DFT results

Crystal  System  Method  Remark  Stable charge with the Fermi level at the VBM of amorphous InGaZnO4 [e]  Stable charge with the Fermi level at the CBM of amorphous InGaZnO4 [e]
near-interface Sn_Ga plus H in an a-SiO2/a-InGaZnO4 stack  0.2 Å into the amorphous InGaZnO4 from interface 1  TASK  one site in one model; shallow levels aren't counted  2  0.00
Ga vacancy near the interface of amorphous Al2O3 on amorphous InGaZnO4  0.4 Å into the amorphous InGaZnO4 from interface 1  DFT-r2SCAN  one site in one model; shallow levels aren't counted; includes a wider rearrangement of the stack  1  -3